First-principles data

Calculations on SiHMe3 adsorbed on bare MgO(100) (0.71 intact molecules per nm²) with r2SCAN+rVV10 (remark: not checked against measurements) yield an adsorption energy E_ads (negative = exothermic) of -0.48 eV.
Calculations on a Si dangling bond (backed by two Si and one O) near the interface of SiO2 on Si(001) under 1.5% biaxial compression (Fermi level at the VBM of Si, H2 molecules as reference, 0.8 Å into Si from interface 2) with HISS (remark: one site in one model; not checked against measurements) yield an E^f (q = +1), H-passivated site as reference of 0.50 eV, an E^f (q = 0), H-passivated site as reference of 1.10 eV and an E^f (q = -1), H-passivated site as reference of 2.68 eV.
With r2SCAN+rVV10, we obtain for a surface Ru atom (bonded to 9 Ru, and to 2 C and Pt of the adsorbate; 0.2 Å above the adsorbate-free surface's top heavy atom) beside intact adsorbed Pt(MeCp)Me3 on pristine Ru(0001) (θ = 0.99 nm⁻²) (remark: partly dissociated, with a bond stretched by over 18%; at best metastable, as a reacted form is lower) a Ru-Ru bond length (min) of 2.69 angstrom, a longest Ru–Ru bond of 2.76 angstrom, a minimum Ru–C bond distance to the adsorbed species of 2.18 angstrom, a max. Ru-C bond length (substrate-adsorbate) of 2.20 angstrom and a substrate–adsorbate bond distance d(Ru–Pt) of 2.90 angstrom.
Calculations on the SiClI2⁻ + I dissociation channel of electron attachment to an isolated SiClI3 molecule with CCSD(T)//ωB97X-D3(BJ) (remark: not checked against measurements) yield a thermochemical threshold at 0 K of -0.33 eV.
With RPBE//r2SCAN+rVV10, we obtain for the etch step *Ga + *OH + HI(g) → *Ga-I + H2O(g) (HI turning OH into H2O, with its I going to Ga) on amorphous InGaZnO4 with 6.9 OH per nm² (1.16 nm² cell) (remark: not checked against measurements; one patch of a glass that a learned potential made; the surface is metastable, as it has a lower form) an energy of adsorption before the reaction step (negative if bound) of 0.17 eV, an energy of the separated products relative to the separated reactants of -0.92 eV, a final-state energy before desorption, relative to the separated reactants of -1.26 eV and an energy of the desorbed gaseous product relative to its adsorbed state of 0.33 eV.
With detailed balance with unit sticking on rev-vdW-DF2, we obtain for Mo(C6H6)2/Mo(110) (remark: this method missed its lab check on binding energies) a log10 of the rate constant for desorption in s⁻¹ at 200 °C of -5.7, a log10 of the rate constant for desorption in s⁻¹ at 300 °C of -1.9 and a log10 of the rate constant for desorption in s⁻¹ at 400 °C of 0.7.
Calculations on the gas-phase reaction BH2I → BI + H2 with r2SCAN-D4//PBE0-D3(BJ) (remark: not checked against measurements) yield a molar enthalpy of reaction at 298 K of 297.1 kJ mol⁻¹.
With r2SCAN+rVV10, we obtain for the band of the O-H stretch of weakly hydrogen-bonded OH bonded to Si (2 modes per cell) at the reacting site before the step Mo(CO)6 → Mo(CO)5* + CO on hydroxylated α-cristobalite SiO2(101) (single silanols, 4.9 OH/nm²) (A_cell = 1.6 nm²) a mean internuclear distance r of the bonds taking part in the stretch of 0.968 angstrom, a Cartesian IFC between the bonded atoms in the bond direction of 47.1 eV/Å² and a d_HB(H···O) of 2.30 angstrom.